First-principles data

[SCAN+rVV10] In₂SeS (P3m1), As_Se (site 2 of 3), 1 in 9 (remark: doubtful: it includes the strain energy of another functional's geometry): substitution energy E_sub = 1.9 eV
[r2SCANh] CsZn₂BO₃Cl₂ (R32): atomic volume = 23 Å3/atom
[r2SCAN meta-GGA] Be3CdZn2Te6 (P3m1): a-axis length = 4.189 angstrom, c-axis length = 21.00 angstrom
[r2SCAN meta-GGA] BaSeAs₂O₈ (C2/m): electron effective mass = 0.68 m0
[SevenNet-0 (machine-learned potential)] Zr₄NiPd₃Bi₄ (Fmm2) (remark: doubtful: it includes the strain energy of another functional's geometry): E_f = -0.4 eV/atom
[rev-vdW-DF2] Sn₃SSe₅ (P31m): atomic volume = 26 Å3/atom
[HSE06 hybrid DFT] Sr2YRh4Sb3 (P-4m2), neutral Sr vacancy, 30-atom cell (remark: doubtful: the average over energy may be far from the value at the Fermi level itself, and can even change the other way): density of electronic states g(E) within roughly 0.4 eV on either side of the Fermi level = 0.484 states/eV per atom
[r2SCAN+rVV10] Rb₂LiCoCl₆ (P3̄m1) (remark: doubtful): direction-averaged hole mass mh (harmonic mean) = 4.276 m0
[SCAN+rVV10] Sc₂MnNi₃ (P6₃/mmc) (remark: doubtful): atomic volume = 14 Å3/atom
[DFT (PBEsol)] AgInTeSe (I2₁2₁2₁): bulk modulus K = 48 GPa
[r2SCAN meta-GGA] In₂Ga₄PAs₅ (Cm), Al_In (next to 2 As and 2 P), 1 in 6: a-axis length = 13.49 angstrom, b = 4.064 angstrom, c-axis length = 11.53 angstrom, ⟨dNN⟩ (dopant site, 4-fold coordination) = 2.441 angstrom, relative variation of the volume per atom = -1.258 %
[r2SCAN+D3(BJ)] Hf4ZrSe10 (C2/m), sheet, 2 layers: cleavage energy = 0.3 J/m²
[r2SCAN meta-GGA] weberite Na₂NiFeF₇, Krᵢ (q = 0), 44-atom cell (remark: not the ground state): total spin moment per cell = 28 μ_B, largest on-site spin moment = 4.266 μ_B
[DFT (PBEsol)] Rb₂Si₂Se₅ (C2/c): E_f = -0.8 eV/atom
[r2SCAN meta-GGA] MgMoRh₂ (P4/mmm), Mg_Mo (q = 0), 32-atom cell: density of electronic states g(E) within roughly 0.4 eV on either side of the Fermi level = 0.584 states/eV per atom
[HSE06 hybrid DFT] Mg5AgIn4 (P4/mmm): density of electronic states g(E) within roughly 0.2 eV on either side of the Fermi level = 0.336 states/eV per atom